Simulation summary

At the RPBE//r2SCAN+rVV10 level, the reaction Ge2H6(g) → GeH3* + GeH3* (dissociative adsorption; GeH3 goes to the Ge atom and GeH3 to the Ga atom) at the two atoms of one dimer (bare Ge and bare Ga) on 2×1-reconstructed Ge(001), otherwise H-terminated (2.56 nm² supercell) (remark: r2SCAN+rVV10 missed its lab check on barriers) shows a forward reaction barrier from the adsorbed state of 0.68 eV, a relative energy of the transition state (zero = separated reactants) of 0.91 eV, an activation energy of the reverse reaction of 1.61 eV and an Ea,overall (largest energy increase from any state to a later one) of 0.91 eV.
At the r2SCAN+rVV10 level, polar orthorhombic (Pca21) Hf0.5Zr0.5O2 with Sc on 3.12% of the cation sites and F on 1.56% of the anion sites (stress-free, one quasi-random Zr16Hf15ScO63F cell) shows a one third of the trace of the static dielectric tensor at fixed strain of 22.6, a clamped static relative permittivity along a (long axis) of 19.9, a static dielectric constant along b at fixed strain of 24.3 and a static dielectric constant parallel to the polarization axis c at constant strain of 23.8.
According to DFT (r2SCAN), crystalline ZnSe (F-43m) containing 6.25 Cl_Se impurities per hundred Se sites (1.4×10²¹ cm⁻³) (regularly spaced neutral dopants, constrained to the pristine r2SCAN cell, no SO coupling) (remark: not checked against measurements) has a change in VBM energy due to doping, with the host atom cores as reference of -0.131 eV, a retained spectral weight at the valence band maximum (VBM) of 93 %, a fraction of the valence band edge state on chlorine of 1.2 %, an EC(doped) − EC(undoped) with the host cores aligned of -0.172 eV, an unfolded spectral weight of the conduction band minimum of 98 % and a Cl-projected weight of the conduction-band edge of 2.5 %.
At the HSE06 on r2SCAN geometries level, an O atom (bonded to 4 In; 2.49 Å from the defect) at an O vacancy holding two H (charge 0; as two H on metals; the missing O was bonded to 4 In; nearest metals In at 2.0 Å, In at 2.2 Å, In at 2.3 Å, In at 2.4 Å and In at 3.3 Å) in In2O3 (amorphous) (remark: such values missed their lab check; a learned potential made the glass) shows an oxygen-17 quadrupolar coupling C_Q of 1.75 MHz.
At the r2SCAN + defect scattering theory level, off-center O on Ru's site in Ru (P63/mmc) shows a dρ_0,a/dc (c → 0) of 8.98 μΩ cm per at.%.
According to PW6B95-D3(BJ)//ωB97X-D3(BJ), the gas-phase proton-transfer reaction Ti(CH3)Cl3 + HCOOH → Ti(HCOO)Cl3 + CH4 (remark: the same calculation in ωB97M-V missed its lab check on activation energies) has a singlet TS enthalpy relative to isolated reactants (T = 298 K) of 25.4 kJ mol⁻¹.
According to DFT (PBEsol), the band of the O-H stretch of weakly hydrogen-bonded OH bonded to In and Si (one mode per cell) at the reacting site after the step O-SiMe3* + InMe3 → O-InMe2* + SiMe4 (earlier: SiMe3(NMe2) binds at O-H and loses NMe2 as HNMe2) on low-cristobalite SiO2(101) (single-silanol coverage: 4.9 nm⁻²) (1.6 nm² surface cell) (remark: another conformer than in r2SCAN+rVV10; the product may have lower forms) has a bond length averaged over the stretching bonds of 0.991 Å.
At the r2SCAN+rVV10 level, a single Ag adatom on Co(0001) under 1.5% of biaxial compression (remark: this method missed its lab check on metal adatoms) shows an adatom adsorption energy E_ads (gas-phase atom as zero, negative if bound) of -2.825 eV.
According to PBEsol ΔSCF on r2SCAN geometries, a nearest-neighbor Al_Y–N_O pair in bixbyite Y2O3 (charge +3, on the Y site with 6 O at 2.25 to 2.33 Å, atom: Y with 5 O at 2.15 to 2.31 Å and 1 N at 2.65 Å, 2.4 Å from the defect) (remark: such values missed their lab check, which had only other elements) has an Y 3d XPS chemical shift vs. the equivalent site in the defect-free crystal of 0.92 eV and an Y 3d core-level shift with respect to the site-averaged pristine bulk value of 0.89 eV.
At the DFT (r2SCAN) level, an O atom (bonded to 2 In and 1 Ga; 3.77 Å from the defect) at interstitial H (charge +1; as a hydroxyl; nearest metals Ga at 2.4 Å, Ga at 2.7 Å, In at 2.8 Å, In at 2.8 Å and In at 2.8 Å) in amorphous indium-gallium oxide (1:1 In:Ga) (remark: not checked against measurements; a learned potential made the glass; without the cell's charged background, about 0.2 eV higher per unit of positive charge; with the core hole its sign may differ) shows an initial-state O 1s core-level shift (CLS) from the mean O binding energy in the defect-free film of 0.17 eV and an initial-state ΔBE(O 1s) vs. the same atom without the defect of 0.21 eV.
At the r2SCAN molecular dynamics level, the recoil ejection of Hf from the surface of hydroxylated monoclinic HfO2(-111), with 2.3 terminal OH and 2.3 bridging OH per nm², then modified (OH replaced by Cl: 0.8 per nm²) (kick along the outward normal to the Hf atom, which has 6 Hf-O and 1 Hf-Cl bonds to the surface and lies 1.91 Å below the highest atom, 1.31 nm² cell at 0 K, one trajectory after a recoil of 23.75 eV, the departing fragment being the kicked atoms with any ligands that hung on them, less any that have broken away) shows a restoring (binding) force on the ejecting fragment at 126.85 fs of 1.39 eV/Å, a restoring (binding) force on the ejecting fragment at 176.4 fs of -3.01 eV/Å and a restoring (binding) force on the ejecting fragment at 207.65 fs of -2.79 eV/Å.
According to r2SCAN on r2SCAN+rVV10 geometries, the reaction La-O + H2S → La-SH + H-O of one molecule with one La-O bond in amorphous La2Si2O7 (at one 2.41 Å bond picked for a low transition state, with the attacked La bonded to 7 O, and the leaving O to 1 Si and 2 La at angles of 97° and 121° to the bond) (remark: not checked against measurements; a learned potential made the glass; other bonds change too; the search is unsure in glasses with a metal) has an encounter complex energy relative to the infinitely separated molecule and glass of -0.16 eV.
According to a mean-field microkinetic model on rev-vdW-DF2 (worse than guessing on published processes), thermal ALD of Ti5Si3 on Si/Ti-terminated Ti5Si3(0001) using Ti(CH3)Cl3 and then SiH2I2 (doses: 10 Pa for 2 s then 100 Pa for 10 s, with 5 s purges) (remark: this model missed its lab check; growth from the precursor alone may be false; the model has no sink for the precursor's carbon, so any that stays limits growth; saturation is unsure, as dense layers rebuild the surface; etching, with solid C favoured; that may be false, as this functional puts deposition too far uphill; etching may be this functional's error) has a net per-cycle Si growth at 300 °C of -0.34 atoms/nm² and a net per-cycle Ti growth at 300 °C of -0.56 atoms/nm².
According to LAK on r2SCAN geometries, an O atom (bonded to 1 Ga and 3 Zn; 2.85 Å from the defect) at interstitial H (charge +1; as a hydroxyl; nearest metals Ga at 2.2 Å, Ga at 2.4 Å, Zn at 2.5 Å, Zn at 2.7 Å and Zn at 2.9 Å) in amorphous gallium-zinc oxide (1:2 Ga:Zn) (remark: such values missed their lab check; a learned potential made the glass; the sign means little, as η is near 1) has an oxygen-17 quadrupolar coupling C_Q of 1.70 MHz.
According to r2SCAN+rVV10, the etch step *Al + *OH + HF(g) + HF(g) → *Al-F + HF(g) + H2O(g) (HF turning OH into H2O, with a second HF as the proton's relay) on Al2O3(1-102) (α phase) with a hydroxylated surface of 4.1 terminal and 4.1 bridging OH per square nanometre (cell area 1.22 nm²) (remark: not checked against measurements) has an overall reaction energy (isolated reactants to isolated products) of -0.56 eV, a final-state energy relative to the separated reactants (products still adsorbed) of -3.59 eV and a total desorption energy of the two gaseous products of 3.03 eV.
At the r2SCAN+rVV10 level, the reaction HF(g) → F(surface) + 1/2 H2(g) on initially unpassivated 4H-SiC(11-20) with 11.2 nm⁻² adsorbed F (1.07 nm² supercell) (remark: this method missed its lab check on metals; a rebuilt layer, which a real surface needn't reach) shows an integral reaction energy at this coverage, averaged from zero coverage of -1.79 eV.